DFT results

MgTl2MnF6 (Fm-3m) by SOGGA -> highest spin magnetic moment among all atomic sites 4.554 Bohr magnetons
CoAu2In2 (P3m1) by DFT-r2SCAN -> highest spin magnetic moment among all atomic sites 1.672 Bohr magnetons
CuFeBr2I2 (P1) by r2SCAN+rVV10 -> highest spin magnetic moment among all atomic sites 3.734 Bohr magnetons
kutnahorite (CaMnC2O6) by BEEF-vdW -> highest spin magnetic moment among all atomic sites 4.540 Bohr magnetons
Tl2MnCl2Br4 (I4/mmm) by r2SCAN+rVV10 -> highest spin magnetic moment among all atomic sites 3.068 Bohr magnetons
(1 0 0) Ni5O8 surface (C2/m), film thickness 13.5 Å by r2SCAN+rVV10 (remark: not the ground state) -> highest spin magnetic moment among all atomic sites 1.560 Bohr magnetons
TiVCoAl (F-43m), (110) surface, 6.3 Å film by DFT-PBEsol -> highest spin magnetic moment among all atomic sites 1.977 Bohr magnetons
Li2RuSnO6 (Pnn2) by vdW-DF (remark: doubtful: the smearing may have much effect on the result) -> highest spin magnetic moment among all atomic sites 1.102 Bohr magnetons